Calculated properties

When CH3NC adsorbed on the Ru(0001) surface is calculated with rev-vdW-DF2, the shortest interfacial C–Ru bond, adsorbate C to surface Ru is 2.02 Å, the shortest interfacial N–Ru bond, adsorbate N to surface Ru is 2.17 Å, the longest carbon-nitrogen bond length in the adsorbate is 1.45 Å and the longest carbon-hydrogen bond length in the adsorbate is 1.11 Å.